When orthorhombic GaTlSb2O8 (Cmmm) is calculated with DFT-r2SCAN, the distance to the next valence band is 0.14 eV.
When BaRhCuZn (R3m) is calculated with DFT-r2SCAN, the plasma frequency is 4.41 eV, the rms Fermi velocity is 5.83 ×10⁵ m/s, the resistivity times mean free path is 15.4 ×10⁻¹⁶ Ω m², the lowest plasma frequency is 2.83 eV, the highest plasma frequency is 5.02 eV and the resistivity times mean free path along best axis is 12.1 ×10⁻¹⁶ Ω m².